## yttrium at the commensurate interface between Cu(111) and the Ta-terminated (0001) surface of trigonal Ta₂N, solute on an Cu site 3.3 Å from the interface, one per 0.72 nm², 13:9 cell match, 13.9° rotation, Ta₂N strain -1.2% and -1.2%
r2SCAN results
remark: not checked against measurements; an idealized interface, with no sites tried inside the Ta2N
solute segregation energy, referenced to a substitutional site in bulk Cu (negative values favour segregation): 0.15 eV

## ligand substitution [Ce(H₂O)₈]³⁺ + C₉H₆NO⁻ → [Ce(C₉H₆NO)(H₂O)₆]²⁺ + 2 H₂O in water, ligand, in any protonation state: 8-hydroxyquinolinate
ωB97M-V/SMD//B3LYP-D4 with 12 explicit outer waters results
remark: this method missed its lab check; the method's mean absolute error on like measurements is 2.5 log units
lg K for complex formation at 25 °C: 8.0
standard molar Gibbs energy of reaction at 25 °C: -45.9 kJ/mol

## transition state of the gas-phase reaction Hf(MeCp)2(CH3)2 + HOSiH2OSiH2OH → Hf(OSiH2OSiH2OH)(MeCp)2(CH3) + CH4, singlet path, step 1 of 2; path: direct proton transfer from the second OH; second reactant: a molecular model of a pair of neighbouring silanols; surface modeled: silica
ωB97X-D3(BJ) results
hafnium–carbon distance for the bond that the reaction cleaves: 2.50 Å
Mayer bond order for the hafnium–carbon bond that undergoes cleavage in the reaction: 0.76
H-O distance (shorter bond that the reaction breaks): 0.97 Å
H-O Mayer bond order (shorter bond that the reaction breaks): 0.90
H-O distance (longer bond that the reaction breaks): 1.04 Å
H-O Mayer bond order (longer bond that the reaction breaks): 0.62

## amorphous 4:1:1 indium-gallium-zinc oxide, Ga atom (neighbours O at 1.81, 1.85 and 1.87 Å; nearest metal Zn at 2.67 Å; 1.96 Å from the defect) with the most spin in its sphere at an O vacancy (charge +1; the missing O was bonded to 2 In, 1 Ga and 1 Zn; nearest metals Zn at 1.9 Å, Ga at 2.0 Å, In at 2.5 Å, In at 2.7 Å and Ga at 3.2 Å)
LAK on r2SCAN geometries results
remark: not checked against measurements; a learned potential made the glass; the structure isn't a minimum in HSE06; the isotropic part lacks core polarization; this form is never the stable one in HSE06
isotropic hyperfine parameter for ⁶⁹Ga: 1203 MHz
⁶⁹Ga principal hyperfine coupling (smallest in magnitude): 1130 MHz
intermediate-magnitude principal component of the gallium-69 hyperfine interaction: 1132 MHz
⁶⁹Ga hyperfine tensor eigenvalue of greatest magnitude: 1347 MHz

## monoclinic ZrO₂, N_{O}–Ta_{Zr} complex, charge +1, spin 1/2, on the O site with 3 Zr at a mean 2.09 Å, about C1 symmetry, nucleus: Ta with 6 O at 1.93 to 2.20 Å and 1 N at 2.03 Å, part of the defect, 2.03 Å from the atom with the most spin
HSE06 results
remark: this charge is never the stable one
atomic spin population (Voronoi partitioning): -0.015 electrons
integrated s spin density inside the atomic PAW sphere: -0.019 electrons
integrated d spin density inside the atomic PAW sphere: -0.019 electrons
Nf↑ − Nf↓ in the atom's PAW sphere: 0.004 electrons

## non-crystalline In₂O₃, O atom (of a hydroxyl; neighbours In at 2.17 Å (which has 6 O), In at 2.21 Å (5 O), In at 2.38 Å (6 O); H at 0.971 Å; 0.97 Å from the defect) at interstitial H (charge +1; as a hydroxyl; nearest metals In at 2.7 Å, In at 2.7 Å, In at 2.7 Å, In at 3.2 Å and In at 3.8 Å)
LAK with a full core hole on r2SCAN geometries results
remark: such values missed their lab check; a learned potential made the glass; the structure isn't a minimum in HSE06
E_onset(with defect) − E_onset(without defect) for the same atom's O K-edge absorption: 2.44 eV
shift in the center of gravity of the O K-edge absorption relative to the same atom without the defect: 0.99 eV

## C-type Y₂O₃, Al_{Y}–Hf_{Y} complex, charge -1, C1 symmetry, further mode above the host's phonon bands: the only one, largest on an O with 1 Hf, 2 Y and 1 O as neighbours
r2SCAN results
vibrational frequency in the harmonic approximation: 732 cm⁻¹

## CH₃C(a) → CH₂C(a) + H(a) on the Al-terminated (10-11) face of Ni₂Al₃
RPBE//rev-vdW-DF2 results
remark: not checked against measurements
surface reaction energy ΔE, each adsorbate in its own cell: 0.35 eV

## monoclinic HfO2 (P21/c), Ag on Hf's site, charge +2, spin 1/2, about C1 symmetry, nucleus: Ag with 6 O at 1.95 to 2.10 Å, part of the defect, 2.84 Å from the atom with the most spin
HSE06 results
remark: transition-metal guests' couplings missed their lab check
weakest principal component of the silver-107 hyperfine interaction: 3.26 MHz
middle principal value of A(¹⁰⁷Ag) by magnitude: 3.61 MHz
principal ¹⁰⁷Ag hyperfine coupling constant of largest magnitude: 4.05 MHz
core-polarization part of the isotropic ¹⁰⁷Ag hyperfine coupling: 0.09 MHz

## hexagonal Ti₅Si₃ (P6₃/mcm), Cd diffusing interstitially
PBEsol on r2SCAN geometries results
remark: not checked against measurements; a structure wasn't relaxed in its final electronic state
energy barrier for migration parallel to [001]: 1.24 eV
Em (3D), upper bound: 4.24 eV
transition-state solution energy of Cd, highest saddle, vs. elemental bulk Cd: 3.51 eV
energy cost of the true interstitial over the most stable form, where it replaces a host atom on its site: 0.53 eV
diffusion barrier between interstitial sites, excluding paths that rest on a host atom's site: 0.72 eV

## clean AlN(10-10) surface, ordered monolayer of the amine C18H39N (R-NH2 → RNH2*, R = octadecyl), molecules packed at 3.24 per nm², 1 to a cell
optB88-vdW on rev-vdW-DF2 geometries results
remark: this kind of calculation missed its lab check; such changes were mostly too negative; protons moved, so the layer isn't quite the equation's product
coating-induced vacuum level shift without band bending: -0.39 eV

## Zn-site-doped ZnTe (F-43m) with 5.6×10²⁰ Na atoms per cm³ (3.12% of that sublattice), non-SOC calculation, ordered array of charge-neutral dopants, undoped r2SCAN+rVV10 cell parameters
TASK on r2SCAN geometries results
remark: the same calculation in HSE06 missed its lab check
Burstein–Moss shift of the undoped host at the same hole concentration in the rigid-band approximation: 0.281 eV
hole optical mass from rigid-band filling of the pure host to the same carrier concentration: 0.518 m_e
bare plasma energy for the same number of holes in the rigid bands of the undoped host: 1.22 eV